Compound & Symmetry & Theory & Calculated density [g cm⁻³] & Mean nearest-neighbour (NN) spacing [Å] & Unit-cell parameter a [Å] & Length of lattice vector b [Å] & c-axis lattice parameter [Å] & Average distance between Mn and its 6 nearest neighbours [Å] \\
\hline
orthorhombic Zr₄MnAl₇ & Amm2, No. 38 & GGA-PBEsol & 4.934 & 2.700 & 8.623 & 5.254 & 9.044 & 2.593 \\